DFT results

* WCrFeO₆ (P4₂nm): r2SCAN+U elastic shear modulus 107 GPa, Young's modulus (Y) 277 GPa
* AlRh₂Nd₂ (Fdd2): DFT (r2SCAN) elastic shear modulus 28 GPa, Young's modulus (Y) 76 GPa
* Mn₃Mg₁₀O₁₆ (C2/m): r2SCAN+U elastic shear modulus 102 GPa, Young's modulus (Y) 246 GPa
* Ta₄Cu₂O₁₁ (C2/c): r2SCAN+U elastic shear modulus 49 GPa, Young's modulus (Y) 136 GPa
* AlGa₃Ni₃ (Ia-3d): DFT (r2SCAN) elastic shear modulus 80 GPa, Young's modulus (Y) 205 GPa
* ThAl₂CaO₆ (Pmn2₁): DFT (r2SCAN) elastic shear modulus 121 GPa, Young's modulus (Y) 301 GPa
* Ta3Re4Al (I4/mmm): DFT-PBEsol elastic shear modulus 127 GPa, Young's modulus (Y) 332 GPa
* RuRe₃C₂ (Pmn2₁): DFT (r2SCAN) elastic shear modulus 243 GPa, Young's modulus (Y) 607 GPa
* Mn₈Sb₁₆O₃₃ (P1): r2SCAN+U elastic shear modulus 21 GPa, Young's modulus (Y) 56 GPa
* CdAu₇Pt₄ (P3m1): DFT (r2SCAN) elastic shear modulus 38 GPa, Young's modulus (Y) 105 GPa
* ZnSrSi (P6₃/mmc): DFT (r2SCAN) elastic shear modulus 41 GPa, Young's modulus (Y) 99 GPa
* Ni₂Zr₇As₈ (Pm): DFT (r2SCAN) elastic shear modulus 60 GPa, Young's modulus (Y) 151 GPa
* ZnBeS2 (P41212): r2SCAN+rVV10 elastic shear modulus 29 GPa, Young's modulus (Y) 79 GPa
* scandium aluminate (ScAlO₃) (P6₃/mmc): DFT (r2SCAN) elastic shear modulus 112 GPa, Young's modulus (Y) 285 GPa; vs lab value: ScAlO3 (perovskite, Pnma): shear modulus 140 GPa (isotropic aggregate)
* Mn₂MgP₂ (P-3m1): DFT (r2SCAN) elastic shear modulus 36 GPa, Young's modulus (Y) 91 GPa
* Ga₅Ru₂Ge (Pnnm): DFT-PBEsol elastic shear modulus 50 GPa, Young's modulus (Y) 133 GPa
* AuNb₂C (P6₃/mmc): DFT (r2SCAN) elastic shear modulus 79 GPa, Young's modulus (Y) 210 GPa
* W₂ScSr₂N₆ (I4/mmm): DFT (r2SCAN) elastic shear modulus 78 GPa, Young's modulus (Y) 202 GPa
* Sr₂B₂N₃I (P2₁): r2SCAN+rVV10 elastic shear modulus 20 GPa, Young's modulus (Y) 48 GPa
* Pd₆Ba₉O₂ (R3): DFT (r2SCAN) elastic shear modulus 13 GPa, Young's modulus (Y) 35 GPa
* MnTiO4 (Cmmm): DFT (r2SCAN) elastic shear modulus 125 GPa, Young's modulus (Y) 319 GPa
* Pt₃LaSe₄ (Pm-3n): DFT (LDA) elastic shear modulus 27 GPa, Young's modulus (Y) 75 GPa
* Cu₃W₇Zr₂ (P4/mmm): DFT (r2SCAN) elastic shear modulus 94 GPa, Young's modulus (Y) 246 GPa
* ordered Ta₀.₂₅Nb₀.₇₅N (P-6): DFT (r2SCAN) elastic shear modulus 183 GPa, Young's modulus (Y) 459 GPa